formula, symmetry, functional, remark, hole mass (harmonic mean over directions) [m_e]
monoclinic NaSnF2Br, P2_1/m, DFT (PBEsol), doubtful, 1.225